DFT results

| formula | functional | remark | activation barrier from the separately adsorbed reactants [eV] |
|---|---|---|---|
| reaction Ru(Cp)* + O* → Ru(cyclo[CCHCHCHCH])* + OH* on Ru(10-11) | rev-vdW-DF2 | this method missed its lab check | 1.59 |